Calculated properties

amorphous InGaZnO4 of low density (4.75 g/cm³), O atom (bonded to 2 Ga and 2 Zn; to 1 Ga and 2 Zn without the defect; 2.94 Å from the defect) at an O vacancy holding two H (charge 0; as two H on metals; the missing O was bonded to 2 In and 1 Ga; nearest metals Ga at 1.7 Å, In at 2.0 Å, In at 2.4 Å, Ga at 3.3 Å and Zn at 3.8 Å) | HSE06 on r²SCAN geometries (remark: such values missed their lab check; a learned potential made the glass; the sign means little, as η is near 1) | quadrupole coupling C_Q of ¹⁷O -3.02 MHz